Computed values

Q: What does hybrid DFT (HSE06) give for a neutral hafnium-on-copper antisite (HfCu) in tetragonal CuHf$_4$Zn$_3$ (P4/mmm) (relative to the pure elements, supercell of 32 atoms) (remark: doubtful: it includes the strain energy of another functional's geometry)?
A: The energy of formation is 1.61 eV.

Q: What does DFT-LDA give for a neutral arsenic-on-indium antisite (AsIn) (site 1 of 3) in tetragonal Al$_2$As$_7$In$_5$ (I-4m2) (relative to the pure elements, supercell of 28 atoms) (remark: doubtful: it includes the strain energy of another functional's geometry)?
A: The energy of formation is 1.69 eV.

Task: estimate the DFT (PBEsol) result for a neutral bromine-on-lead antisite (BrPb) in monoclinic BaBr$_2$HgO$_2$Pb (Cm) (relative to the pure elements, supercell of 28 atoms).
Answer: energy of formation 3.60 eV

Task: estimate the DFT (r2SCAN) result for a neutral missing gold atom (VAu) (site 3 of 3) in monoclinic AlAu$_8$ (C2/m) (27-atom host supercell, Au-rich regime) (remark: doubtful: the cells may differ in a second way, such as a distortion that only some of them made, so their differences needn't come from the stated change).
Answer: energy of formation 0.05 eV

Q: What does DFT-LDA give for a neutral missing yttrium atom (VY) in trigonal AgAl$_3$Ge$_2$Y$_3$ (P31m) (relative to the pure elements, supercell of 27 atoms) (remark: doubtful: it includes the strain energy of another functional's geometry)?
A: The energy of formation is 2.99 eV.

Task: estimate the PET-OMat-S (machine-learned potential) result for a neutral calcium-on-palladium antisite (CaPd) (site 3 of 3) in orthorhombic AgCa$_6$Pd$_5$ (Cmmm) (relative to the pure elements, supercell of 36 atoms).
Answer: energy of formation 1.73 eV

Q: What does MS-PBEl give for neutral interstitial hydrogen (H$_\text{i}$) in monoclinic Ca$_2$MnO$_6$Sb (C2/m) (relative to the pure elements, supercell of 40 atoms) (remark: not the ground state; doubtful: it includes the strain energy of another functional's geometry)?
A: The energy of formation is 3.82 eV.

Task: estimate the DFT (r2SCAN) result for a neutral missing germanium atom (VGe) in tetragonal BaGeSiZn$_2$ (I4mm) (relative to the pure elements, supercell of 25 atoms).
Answer: energy of formation 1.77 eV